First-principles data

Formula; Symmetry; System; Theory; Remark; ¹⁰¹Ru quadrupole coupling constant CQ [MHz]; Electric field gradient asymmetry parameter
rutile O2Ti; P42/mnm; Ru_Ti, charge +2, spin 1, about C2 symmetry, nucleus: Ru with 6 O at 1.80 to 2.07 Å, part of the defect and with the most spin; HSE06 hybrid DFT; not checked against measurements; 136; 0.61
tetragonal SrTiO3; I4/mcm; Ru on Ti's site, charge +2, spin 1, about C1 symmetry, nucleus: Ru with 6 O at 1.86 to 1.97 Å, part of the defect and with the most spin; HSE06 hybrid DFT; "not checked against measurements; some of the distortion may be the host's own"; -88.4; 0.06
monoclinic O2Zr; P21/c; Ru_Zr, charge +2, spin 1, about C1 symmetry, nucleus: Ru with 7 O at 1.84 to 2.15 Å, part of the defect and with the most spin; HSE06 hybrid DFT; "not checked against measurements; the ground state is unsure"; 111; 0.12